First-principles data

When MnNb2O6 [P42/mnm] (lattice fixed to that of CuNb2O6) is calculated with r2SCAN, the magnetic moment per atom is 0.56 μB per atom.
We ran PBEsol on V4WCr3N4 [Amm2] and found that its formation enthalpy is -0.83 eV atom⁻¹.